Sc2CdO4 (R3m), on the lattice of Sc2ZnO4 by PBEsol0 => theoretical electronic band gap 4.62 eV
Al5N2P2Sb (R3m), +2.25% uniaxial strain along [11-20] by HSE06 => theoretical electronic band gap 0.00 eV